1. InGeTaO6 (P42nm, no. 102), temperature: 300: Boltzmann equation in r2SCAN average κ_L at 300 K (BTE, r2SCAN) 13.14 W/(m K), smallest principal value of the lattice thermal conductivity tensor at 300 K calculated with the r²SCAN functional 12.7 W/(m K), lattice thermal conductivity anisotropy ratio κ_max/κ_min at 300 K (BTE, r2SCAN) 1.05, mean relative phonon linewidth at 300 K (BTE, r2SCAN) 1.55 %, fractional contribution of intermode tunnelling to κ_ph at T = 300 K from the phonon Boltzmann equation in r2SCAN 4.13 %
2. Be2Si2C3 (I-4m2, no. 119): G0W0@r2SCAN smallest direct bandgap in single-shot GW (G₀W₀) with spin–orbit effects 2.72 eV, computed difference between the direct and fundamental band gaps (G0W0+SOC) 0.90 eV
3. Al4FeV (P4/mmm, no. 123): r2SCAN theoretical density 4.30 g cm⁻³, formation energy ΔE_cp relative to the most competing phases 80 meV/atom, cohesive energy E_c 4.18 eV per atom, total DOS at the Fermi energy 0.13 per eV per atom
4. HfSi (Cmcm, no. 63): r2SCAN E_form -0.9 eV per atom; vs expt.: HfSi (Pnma): formation enthalpy -142.26 kJ/mol
5. Cs2ZnPb (Cmcm): HSE06 average volume per atom 46 A^3/atom
6. BiTlPt2Ra6 (Pmn21, no. 31): r2SCAN+rVV10 average volume per atom 42 A^3/atom
7. CsHo2Te3 (P-3m1): r2SCAN rms Fermi velocity 6.15 10⁵ m/s, intermediate-to-minimum plasma frequency ratio 5.0
8. BiGeO4 (P2/c): r2SCAN+rVV10 theoretical density 8.14 g cm⁻³, formation energy ΔE_cp relative to the most competing phases 106 meV/atom, cohesive energy E_c 4.41 eV per atom, total DOS at the Fermi energy 0.22 per eV per atom
9. Tl4Te3O9 (10-10) surface (R3, no. 146): r2SCAN (remark: perhaps lowered by a distortion) surface energy 0.3 J m-2
10. Ta6CoZnCu8O24 (R3, no. 146): r2SCAN+U E_form -2.1 eV per atom
11. GdCsS2 (P63/mmc, no. 194): HSE06 computed smallest direct gap 3.12 eV
12. Pd3Te4 (R-3m, no. 166): r2SCAN+rVV10 average volume per atom 23 A^3/atom